Computed values

crystal & space group & functional & result \\
\hline
Cs$_2$PbZnO$_4$ & I$\bar{4}$ & r2SCAN & enthalpy of formation -1.38 eV per atom \\
CoRu2 & P-3m1 & r2SCAN & mass per unit volume 11.33 g cm⁻³; energy above the convex hull of competing phases 108 meV atom⁻¹; crystal binding energy relative to isolated atoms 5.67 eV per atom; density of states at the Fermi level 0.85 per eV per atom \\